First-principles data

tetragonal CoGeIrTi (I-4m2, tetragonal) was studied in SG4, where its stiffness matrix element C44 equals 77.61 GPa and its ν (Hill average) equals 0.354.
tetragonal AlAs4Ga2Tl (I-42m, tetragonal) was studied in PET-OMAD-S (machine-learned potential), where its stiffness matrix element C44 equals 39.55 GPa, its ν (Hill average) equals 0.285, its longitudinal sound velocity vl (polycrystalline) equals 4.161 km/s, its polycrystalline transverse sound velocity equals 2.283 km/s and its θD from the mean sound velocity equals 261.0 K.
Within MACE-MPA-0 (machine-learned potential), SrIrFeB2 (I-4m2) is found to have a stiffness matrix element C44 of 29.77 GPa, a ν (Hill average) of 0.257, a longitudinal sound velocity vl (polycrystalline) of 4.572 km/s, a polycrystalline transverse sound velocity of 2.615 km/s and a θD from the mean sound velocity of 343.5 K.
Within MACE-MPA-0 (machine-learned potential), tetragonal HfP2Zr3 (I4mm, tetragonal) is found to have a stiffness matrix element C44 of 79.74 GPa, a ν (Hill average) of 0.312, a longitudinal sound velocity vl (polycrystalline) of 5.929 km/s, a polycrystalline transverse sound velocity of 3.096 km/s and a θD from the mean sound velocity of 393.5 K.
Within r2SCAN, cubic AlLu3 (Pm-3m, cubic) is found to have a stiffness matrix element C44 of 49.52 GPa, a ν (Hill average) of 0.203, a longitudinal sound velocity vl (polycrystalline) of 3.541 km/s, a polycrystalline transverse sound velocity of 2.160 km/s and a θD from the mean sound velocity of 243.6 K.
rhombohedral Cd5S3Te2 (R3m, rhombohedral) was studied in PBEsol, where its stiffness matrix element C44 equals 12.91 GPa, its ν (Hill average) equals 0.362, its longitudinal sound velocity vl (polycrystalline) equals 3.630 km/s, its polycrystalline transverse sound velocity equals 1.688 km/s and its θD from the mean sound velocity equals 185.8 K.
Within SevenNet-0 (machine-learned potential), CdHgZn2O4 (R3m) is found to have a stiffness matrix element C44 of 8.90 GPa, a ν (Hill average) of 0.424, a longitudinal sound velocity vl (polycrystalline) of 4.148 km/s, a polycrystalline transverse sound velocity of 1.510 km/s and a θD from the mean sound velocity of 207.7 K.
tetragonal AuIn2Pt5 (I4/mmm, tetragonal) was studied in PBEsol, where its stiffness matrix element C44 equals 87.11 GPa, its ν (Hill average) equals 0.354, its longitudinal sound velocity vl (polycrystalline) equals 4.134 km/s, its polycrystalline transverse sound velocity equals 1.965 km/s and its θD from the mean sound velocity equals 260.2 K.
tetragonal La2NiPd (P4/mmm, tetragonal) was studied in PET-OMat-S (machine-learned potential), where its stiffness matrix element C44 equals 7.09 GPa, its ν (Hill average) equals 0.412, its longitudinal sound velocity vl (polycrystalline) equals 3.206 km/s, its polycrystalline transverse sound velocity equals 1.237 km/s and its θD from the mean sound velocity equals 145.7 K.
trigonal C6Si5Ti (P3m1, trigonal) was studied in PET-OMat-S (machine-learned potential), where its stiffness matrix element C44 equals 80.89 GPa, its ν (Hill average) equals 0.235, its longitudinal sound velocity vl (polycrystalline) equals 10.49 km/s, its polycrystalline transverse sound velocity equals 6.170 km/s and its θD from the mean sound velocity equals 916.7 K.
K2PbSnCl6 (R3) was studied in MACE-MPA-0 (machine-learned potential), where its stiffness matrix element C44 equals 7.55 GPa, its ν (Hill average) equals 0.366, its longitudinal sound velocity vl (polycrystalline) equals 2.681 km/s, its polycrystalline transverse sound velocity equals 1.233 km/s and its θD from the mean sound velocity equals 127.6 K.
Within MACE-MPA-0 (machine-learned potential), Cs2RbBr3 (P-3m1) is found to have a stiffness matrix element C44 of 7.33 GPa, a ν (Hill average) of 0.299, a longitudinal sound velocity vl (polycrystalline) of 2.283 km/s, a polycrystalline transverse sound velocity of 1.223 km/s and a θD from the mean sound velocity of 112.5 K.